[r²SCAN] Sr2SnO4 (space group P42/ncm), Se substituting for O (site 2 of 3), 1 in 16: energy of substitution = 5.15 eV
[r²SCAN] Al₂Ga₃N₆Sc (space group No. 3): volume per atom = 11.6 A^3/atom
[BEEF-vdW] Fe₆Ga₆Hf (space group No. 71), neutral Hf_Ga (site 1 of 3), supercell of 26 atoms: density of states within about 0.4 eV of the Fermi energy = 0.620 states/eV per atom, spin polarization near EF = -23.01 %, net spin magnetic moment per cell = 20.73 Bohr magnetons, maximum local spin moment = 1.963 Bohr magnetons
[LDA] CdHgS₂ (space group No. 156), (112̄0)-oriented surface, 10.4 Å slab: valence band maximum below the vacuum level = 5.82 eV
[HSE06] InIr₂Nb₂ (space group No. 127): computed Eg = 0.00 eV
[HSE06] hexagonal B₂Mg, Na_Mg, 1 of 8 replaced: density of states within about 0.4 eV of the Fermi energy = 0.190 states/eV per atom
[HSE06] BiCa (space group No. 123), (110)-oriented surface, 5.2 Å slab (remark: doubtful: it includes the strain energy of another functional's geometry): specific surface energy = 0.57 J/m²
[vdW-DF-cx] Cu₄In₃O₈Sc (space group No. 10), S_O (site 2 of 4), 1 of 16 replaced (remark: doubtful: it includes the strain energy of another functional's geometry): energy of substitution = 2.45 eV
[r²SCAN] Cd₃S₅Zn₂ (space group No. 44), (100)-oriented surface, 5.9 Å slab: specific surface energy = 0.51 J/m²
[r2SCANh] Al₄GaInN₂P₄ (space group No. 8): volume per atom = 17.4 A^3/atom
[PBEsol] CoSn4 (space group Ccce): ΔEf = -0.11 eV atom⁻¹
[EV93] AsBeLi (space group No. 186): conduction-band effective mass = 0.41 m_0
[LAK] Fe₇InN₂ (space group No. 225): density of states within about 0.4 eV of the Fermi energy = 0.607 states/eV per atom, spin polarization near EF = -71.02 %, maximum local spin moment = 3.146 Bohr magnetons
[SevenNet-l3i5 (machine-learned potential)] Cu₂GeTi (space group No. 123), neutral Vac_Ti, 32-atom supercell, elemental reference states: E_form = 1.58 eV
[r2SCAN+D3(BJ)-ATM] PRu₂SiSr (space group No. 107), (100)-oriented surface, 4.1 Å slab: density of states within about 0.2 eV of the Fermi energy = 0.643 states/eV per atom
[PBEsol] CoGeW (space group No. 189), (101̄0)-oriented surface, 5.2 Å slab: specific surface energy = 2.69 J/m²